Computed values

Q: What does DFT-HSE06 give for Ga substituting for Si (site 1 of 2) in SiO2 (Ibam) (1 in 18)?
A: The calculated largest gap near E_F is 6.554 eV, the calculated highest occupied to lowest unoccupied eigenvalue gap is 0.382 eV, the total spin magnetic moment of the cell is 1 μ_B and the largest single-site spin moment (m_max) is 0.179 μ_B.
When undoped SiO2 (quartz, P3121) is measured, the band gap is 9.0 eV (approximate).

Q: What does DFT-r2SCAN give for ScTaAl₄ (F4̄3m, no. 216)?
A: The N(E) within ~0.4 eV of E_F is 0.272 states/eV per atom.

Task: estimate the r2SCAN+rVV10+SOC result for Zr₇C₂N₅ (C2/m, no. 12).
Answer: N(E) within ~0.4 eV of E_F 0.267 states/eV per atom

Q: What does Stillinger-Weber (force field) give for ZnCd4S5 (I-4)?
A: The bulk modulus K is 63 GPa.

Task: estimate the DFT-HSE06 result for a (112̄0) slab of TiTaW (P3m1, no. 156) (4.5 Å thin film).
Answer: calculated band-gap energy 0.00 eV

Q: What does DFT-HSE06 give for Mn2Ga2Ge (P-3m1)?
A: The N(E) within ~0.2 eV of E_F is 0.509 states/eV per atom, the electron spin polarization in an energy window around E_F is -58.71 % and the largest single-site spin moment (m_max) is 3.100 μ_B.

Task: estimate the DFT-r2SCAN result for Rb₃KThSe₄ (P1, no. 1).
Answer: ΔE_f -1.60 eV per atom

Task: estimate the DFT-PBEsol result for the (110) surface of CoAgAl2 (Fm-3m) (8.5 Å film).
Answer: WF 4.70 eV

Q: What does r2SCAN+SOC give for the (001) surface of Hf2Ta2C3 (C2/m) (15.9 Å film)?
A: The surface energy per unit area is 2.52 J/m^2.

Task: estimate the DFT-r2SCAN result for a (100) slab of Y₃Ni₂Si₂ (Immm, no. 71) (10.0 Å thin film).
Answer: WF 3.64 eV

Q: What does r2SCAN+rVV10 give for substitutional Pb on the In site in InAlS₂ (Pnma, no. 62) (doped with 12.5% lead)?
A: The length of lattice vector a is 7.871 Å, the b-axis length is 3.679 Å, the lattice constant c is 12.98 Å, the average distance from the dopant site to its 2 nearest neighbors is 2.860 Å and the ΔV_atom/V_atom is -1.110 %.

Task: estimate the DFT-r2SCAN result for Ru₅PtAg₄Cu₄ (P1̄, no. 2).
Answer: longitudinal wave speed c_L in a polycrystal 4.793 km/s, transverse acoustic velocity v_T in polycrystalline form 2.447 km/s and Debye temperature from elastic constants 336.3 K